DFT results

hexagonal La2O3 (P-3m1), Y on La's site next to Y on La's site, charge -1, spin 1/2, about C1 symmetry, nucleus: La with 7 O at 2.31 to 2.74 Å, 3.97 Å from the atom with the most spin | DD-PBE0 on HSE06 geometries (remark: the defect's images may have set the spin's place; the isotropic part lacks core polarization) | isotropic HFCC for lanthanum-139: 15.4 MHz | anisotropic ¹³⁹La hyperfine coupling constant b (A∥ = a + 2b): 0.36 MHz